Within r2SCAN+rVV10, a C atom (in C2H5; bonded to 3 H and C) of reacted GaEt3 (split into C4H10ClGa (with Cl from the slab, with no bond to the surface) and C2H5 (on Si)) on Cl-covered Si(100)-p(2×1) with all dimers doubly occupied (one Cl per dimer Si) (coverage 0.85 per nm²) (remark: other products may be lower) is found to have a r(C-H) of 1.09 Å, a r(C-C) of 1.52 Å and a Δz above the uppermost heavy atom of the adsorbate-free surface of 0.2 Å.
Within r2SCAN+rVV10, a C atom (in C3H7O; bonded to H, O and 2 C) of reacted iPrOH (split into C3H7O (on Si) and H (on O)) on dehydrated amorphous SiO2 with strained, exposed Si sites and 1.4 free OH/nm² (coverage 0.69 per nm²) (remark: one small patch, and a learned potential made the glass; the surface is metastable, as it has a lower form; other products may be lower) is found to have a r(C-H) of 1.10 Å, a r(C-O) of 1.46 Å, a r(C-C) of 1.51 Å and a Δz above the uppermost heavy atom of the adsorbate-free surface of 1.1 Å.
A C atom (bonded to 3 H and C; one of 2 alike) of gaseous methoxo(methyl)bis(methylcyclopentadienyl)zirconium (Zr(MeCp)2Me(OMe)) (isolated molecule) was studied in r2SCAN+rVV10, where its r(C-H) equals 1.09 Å and its r(C-C) equals 1.49 Å.
A C atom (in C10H9Ru; bonded to H, 2 C and Ru, and to Ru of the surface) of the adsorbed product of the step RuCp2 → C10H9Ru* + H* (RuCp2 dissociates at a C-H bond of a ring) on O(2×2)/Ru(0001) surface with hcp-site O at 1/4 ML coverage (coverage 0.99 per nm²) was studied in r2SCAN+rVV10 (remark: the product may have lower forms), where its r(C-H) equals 1.09 Å, its d_min(C–C) equals 1.43 Å, its longest C-C bond distance equals 1.47 Å, its r(C-Ru) equals 2.17 Å, its C–Ru bond length to the surface equals 2.49 Å and its Δz above the uppermost heavy atom of the adsorbate-free surface equals 1.3 Å.
A C atom (bonded to H and 2 C, and to Ir of the surface; C-C 1.44 to 1.45 Å, C-surface Ir 2.34 Å) of intact adsorbed CoCp2 on adsorbate-free Ir (111) facet (coverage 0.98 per nm²) was studied in r2SCAN+rVV10 (remark: partly dissociated, with a bond stretched by over 18%), where its r(C-H) equals 1.08 Å and its Δz above the uppermost heavy atom of the adsorbate-free surface equals 2.5 Å.
A C atom (bonded to H and C, and to 2 Rh of the surface; one of 2 alike) of intact adsorbed C2H2 on adsorbate-free Rh (111) facet (coverage 1.01 per nm²) was studied in r2SCAN+rVV10, where its r(C-H) equals 1.09 Å, its r(C-C) equals 1.39 Å, its smallest r(C–Rh) to a substrate atom equals 1.99 Å, its longest C–Rh bond length to the surface equals 2.14 Å and its Δz above the uppermost heavy atom of the adsorbate-free surface equals 1.7 Å.
A C atom (in C13H17HfO; bonded to H, 2 C and Hf; C-C 1.41 to 1.42 Å, C-Hf 2.55 Å; one of 4 alike) of the adsorbed product of the step O-H* + Hf(MeCp)2Me(OMe) → O-Hf(MeCp)2(OMe)* + CH4 on hydroxyl-terminated α-Al2O3(0001) at a bridging OH coverage of 15.3 nm⁻² (coverage 0.73 per nm²) was studied in r2SCAN+rVV10 (remark: the product may have lower forms), where its r(C-H) equals 1.08 Å and its Δz above the uppermost heavy atom of the adsorbate-free surface equals 4.2 Å.
Within r2SCAN+rVV10, a C atom (bonded to 2 H, C and Zn, and to Hf of the surface) of intact adsorbed ZnEt2 on bare monoclinic HfO2(-111) (coverage 0.76 per nm²) is found to have a r(C-H) of 1.10 Å, a r(C-C) of 1.53 Å, a r(C-Zn) of 2.03 Å, a C–Hf bond length to the surface of 2.76 Å and a Δz above the uppermost heavy atom of the adsorbate-free surface of 1.8 Å.
Within r2SCAN+rVV10, a C atom (bonded to H and 2 C; one of 3 alike) of intact adsorbed pyridine on bare (110) face of NiAl (coverage 1.08 per nm²) is found to have a r(C-H) of 1.08 Å, a d_min(C–C) of 1.38 Å, a longest C-C bond distance of 1.39 Å and a Δz above the uppermost heavy atom of the adsorbate-free surface of 4.4 Å.
A C atom (in C5H7O2; bonded to 3 H and C; one of 2 alike) of reacted acetylacetone (enol) (split into C5H7O2 (on N and Si) and H (on N)) on bare β-Si3N4(0001) (coverage 0.67 per nm²) was studied in r2SCAN+rVV10 (remark: the surface is metastable, as it has a lower form; other products may be lower), where its r(C-H) equals 1.09 Å, its r(C-C) equals 1.52 Å and its Δz above the uppermost heavy atom of the adsorbate-free surface equals 2.1 Å.
A C atom (in CH3N; bonded to 3 H and N) of the adsorbed product of the step NMe2* → NMe* + CH3* (earlier: NMe2 is adsorbed alone) on adsorbate-free Mo (110) facet (coverage 0.89 per nm²) was studied in r2SCAN+rVV10 (remark: the product may have lower forms), where its r(C-H) equals 1.09 Å, its r(C-N) equals 1.47 Å and its Δz above the uppermost heavy atom of the adsorbate-free surface equals 2.8 Å.
A C atom (in C3H7Cl2Si; bonded to 3 H and C) of reacted Si(nPr)Cl3 (split into C3H7Cl2Si (on Cu) and Cl (on Cu)) on bare Cu(111) (coverage 1.14 per nm²) was studied in r2SCAN+rVV10 (remark: other products may be lower), where its r(C-H) equals 1.09 Å, its r(C-C) equals 1.52 Å and its Δz above the uppermost heavy atom of the adsorbate-free surface equals 4.1 Å.
A C atom (in C6H19N2Si, which has no bond to the surface; bonded to 3 H and N; C-N 1.49 Å; one of 3 alike) of reacted SiMe2(NMe2)2 (turned into C6H19N2Si (with H from the slab, with no bond to the surface)) on TiN(111), with a full layer of O in the places of the next N, and H on one O in three (coverage 1.08 per nm²) was studied in r2SCAN+rVV10 (remark: an idealized termination; other products may be lower), where its r(C-H) equals 1.09 Å and its Δz above the uppermost heavy atom of the adsorbate-free surface equals 2.6 Å.
Within r2SCAN, the C_i-H_i complex in C in Fd-3m (charge +1, Cs symmetry) is found to have a d(C–H) at the defect of 1.010 Å and a total magnetic moment (spin contribution) of 0 μB.
Within r2SCAN+rVV10, a C atom (bonded to 3 H and Si; one of 3 alike) of gaseous (diethylamino)trimethylsilane (SiMe3(NEt2)) (isolated molecule) is found to have a r(C-H) of 1.09 Å and a r(C-Si) of 1.87 Å.
A C atom (in C5H9N2, which has no bond to the surface; bonded to H and 2 N) of reacted 1,3-dimethylimidazol-2-ylidene (turned into C5H9N2 (with H from the slab, with no bond to the surface)) on 4H-SiC(0001) surface with one OH bonded to each topmost Si atom (coverage 1.02 per nm²) was studied in r2SCAN+rVV10 (remark: an idealized termination; other products may be lower), where its r(C-H) equals 1.12 Å, its r(C-N) equals 1.34 Å and its Δz above the uppermost heavy atom of the adsorbate-free surface equals 2.3 Å.